{"compound": "BaTaO2N", "space_group": "P4/mmm", "method": "HSE06 + spin-orbit coupling", "undoped conductivity over relaxation time (a, 900 K) [×10¹⁸ per Ω m s]": 0.0010, "undoped conductivity over relaxation time (c, 900 K) [×10¹⁸ per Ω m s]": 0.0019}
{"compound": "Sr5Bi2Te2S6", "space_group": "P-3m1", "method": "HSE06 + spin-orbit coupling", "undoped conductivity over relaxation time (a, 300 K) [×10¹⁸ per Ω m s]": 1.7e-05, "undoped conductivity over relaxation time (a, 600 K) [×10¹⁸ per Ω m s]": 0.012, "undoped conductivity over relaxation time (a, 900 K) [×10¹⁸ per Ω m s]": 0.12}
{"compound": "Si2Se", "space_group": "Cmcm", "method": "HSE06 + spin-orbit coupling", "undoped conductivity over relaxation time (a, 300 K) [×10¹⁸ per Ω m s]": 0.00037, "undoped conductivity over relaxation time (a, 600 K) [×10¹⁸ per Ω m s]": 0.11, "undoped conductivity over relaxation time (a, 900 K) [×10¹⁸ per Ω m s]": 0.95, "undoped conductivity over relaxation time (b, 300 K) [×10¹⁸ per Ω m s]": 5.4e-05, "undoped conductivity over relaxation time (b, 600 K) [×10¹⁸ per Ω m s]": 0.016, "undoped conductivity over relaxation time (b, 900 K) [×10¹⁸ per Ω m s]": 0.12}
{"compound": "CrP2", "space_group": "C2/m", "method": "r2SCAN + spin-orbit coupling", "remark": "The undoped crystal's own electrons and holes change the coefficient by 10 μV/K or more up to 10²¹ per cm³ at 300 K, up to 10²¹ at 600 K and up to 10²¹ at 900 K, and the second set's often at heavier doping and lower temperature too. Those values hang on the overlap, and on giving electrons and holes the same relaxation time. r2SCAN can close a real gap. HSE06 gives these bands no gap", "undoped conductivity over relaxation time (300 K) [×10¹⁸ per Ω m s]": 98, "undoped conductivity over relaxation time (600 K) [×10¹⁸ per Ω m s]": 97, "undoped conductivity over relaxation time (900 K) [×10¹⁸ per Ω m s]": 98}